Simulation summary

SrAg4Sn (space group #216) by PET-OMat-S (machine-learned potential) -> ΔEf -0.25 eV per atom